DFT results

- Lu2TaNbO8 (P2): hybrid DFT (HSE06) calculated largest gap near E$_{F}$ 5.315 eV, calculated energy separation between the highest filled and lowest empty states 5.315 eV
- rhombohedral Al$_{6}$C$_{3}$N$_{2}$ (R$\bar{3}$m, rhombohedral), F$_{\mathrm{N}}$ center, 1/8 substitution: DFT (r2SCAN) substitutional energy 0.30 eV
- MoRu5 (P-6m2), W substituting for Mo, 16.7% W: DFT-LDA near-Fermi-level density of states (DOS, window half-width ≈ 0.4 eV) 0.918 states/eV per atom
- tetragonal Mn$_{2}$AgAl$_{3}$ (P4/mmm, tetragonal), neutral Ag$_{\mathrm{Al}}$ center (next to 4 Ag, 4 Al and 4 Mn), 24-site supercell: HSE12 near-Fermi-level density of states (DOS, window half-width ≈ 0.4 eV) 0.255 states/eV per atom, spin polarization near the Fermi level -21.08 %, total spin moment m$_{s}$ of the cell 27.7 μ_B, largest local spin magnetic moment μ$_{spin}$ 3.833 μ_B
- monoclinic MnS$_{6}$F$_{2}$ (C2/m, monoclinic): DFT-LDA (remark: not the ground state; doubtful) orientationally averaged effective hole mass (harmonic average) 3.278 m_0
- orthorhombic In$_{7}$AlP$_{2}$As$_{6}$ (Pmm2, orthorhombic), Sb$_{\mathrm{P}}$ center (next to 4 In), 1/4 substitution: PET-MAD-S 1.6+D3(BJ) (machine-learned potential) substitutional energy 0.64 eV
- cubic Li$_{4}$Cl$_{3}$Br (Pm$\bar{3}$m, cubic): hybrid DFT (HSE06) calculated largest gap near E$_{F}$ 7.465 eV, calculated energy separation between the highest filled and lowest empty states 7.465 eV
- MgHf3N4 (Pm-3m), neutral N vacancy (next to 4 Hf and 2 Mg), 32-atom cell, from the pure elements: rev-vdW-DF2 (remark: doubtful: it includes the strain energy of another functional's geometry) formation energy 4.48 eV